S on Si's site near the interface of pseudomorphic Si0.75Ge0.25 on Si(001), located in Si0.75Ge0.25, interface 1 at a distance of 3.3 Å; r²SCAN (remark: one site in one model; one charge is only metastable; the same calculation in HSE06 missed its lab check); E(+2/+1) − EV, with EV of Si0.75Ge0.25 -0.02 eV